{"compound": "amorphous HfO2 with 6.7 OH per nm²", "system": "reaction C6H13S* + H* → HexSH at a full inhibitor layer of hexanethiol (bound by HexSH + OH* → C6H13S* + H2O; 4.2 per nm²), 1.19 nm² cell", "method": "r2SCAN+rVV10", "remark": "one patch of a glass that a learned potential made", "transition-state Bader charge of the reacting Hf atom [e]": 2.57, "transition-state Bader charge of the reacting O atom [e]": -1.32, "transition-state Bader charge of the reacting H atom [e]": 0.31, "transition-state Bader charge of the reacting S atom [e]": -0.40}